ligand-exchange pathway from ScBr3 + SiH(CH3)3 to ScHBr2 + SiBr(CH3)3 in the gas phase | r2SCAN-D4//ωB97X-D3(BJ) (remark: not checked against measurements) | enthalpy change of the reaction at 298 K: 118.5 kJ mol⁻¹
Ti(CH3)Cl3 + SiCl2 → Ti(SiCl3)(CH3)Cl2 (insertion, gas phase) | ωB97M-V//ωB97X-D3(BJ) (remark: this method missed its lab check on transition metals' reaction enthalpies) | enthalpy change of the reaction at 298 K: -53.1 kJ mol⁻¹ | reaction free energy ΔG at 100 °C and 1 bar: 6.8 kJ mol⁻¹ | reaction free energy ΔG at 200 °C and 1 bar: 24.5 kJ mol⁻¹ | reaction free energy ΔG at 300 °C and 1 bar: 42.4 kJ mol⁻¹ | reaction free energy ΔG at 400 °C and 1 bar: 60.3 kJ mol⁻¹
SiH2I2 + SiF2 → SiH2ISiF2I (insertion, gas phase) | PW6B95-D3(BJ)//ωB97X-D3(BJ) | enthalpy change of the reaction at 298 K: -130.1 kJ mol⁻¹
ligand-exchange pathway from SiHBr3 + AlH3 to SiH2Br2 + AlH2Br in the gas phase | ωB97M-V//ωB97X-D3(BJ) (remark: not checked against measurements) | enthalpy change of the reaction at 298 K: -75.6 kJ mol⁻¹ | reaction free energy ΔG at 100 °C and 1 bar: -83.0 kJ mol⁻¹ | reaction free energy ΔG at 200 °C and 1 bar: -85.2 kJ mol⁻¹ | reaction free energy ΔG at 300 °C and 1 bar: -87.3 kJ mol⁻¹ | reaction free energy ΔG at 400 °C and 1 bar: -89.4 kJ mol⁻¹
the gas-phase ligand exchange SiH2(CH3)(N(CH3)2) + BH3 → SiH3N(CH3)2 + BH2CH3 | PBE0-D3(BJ)//ωB97X-D3(BJ) (remark: not checked against measurements) | enthalpy change of the reaction at 298 K: -11.6 kJ mol⁻¹
the gas-phase protolysis Ti(CH3)Cl3 + N2H4 → Ti(NH2NH)Cl3 + CH4 | CCSD(T)//ωB97X-D3(BJ) (remark: the same calculation in ωB97M-V missed its lab check on transition metals' reaction enthalpies) | enthalpy change of the reaction at 298 K: -158.8 kJ mol⁻¹
formation of MoHBr4I from MoBr4 and HI by gas-phase oxidative addition | ωB97M-V//ωB97X-D3(BJ) (remark: this method missed its lab check on transition metals' reaction enthalpies; a species has a lower, rearranged form) | enthalpy change of the reaction at 298 K: 143.8 kJ mol⁻¹ | reaction free energy ΔG at 100 °C and 1 bar: 198.4 kJ mol⁻¹ | reaction free energy ΔG at 200 °C and 1 bar: 212.9 kJ mol⁻¹ | reaction free energy ΔG at 300 °C and 1 bar: 227.2 kJ mol⁻¹ | reaction free energy ΔG at 400 °C and 1 bar: 241.4 kJ mol⁻¹
the gas-phase oxidative addition Ru(Me-amd)2(CO) + CH3CH2I → Ru(Me-amd)2(C2H5)I(CO), Me-amd: N,N'-dimethylacetamidinate | PBE0-D3(BJ)//ωB97X-D3(BJ) (remark: the same calculation in ωB97M-V missed its lab check on transition metals' reaction enthalpies; the path may end in a higher isomer of the product) | enthalpy change of the reaction at 298 K: -49.8 kJ mol⁻¹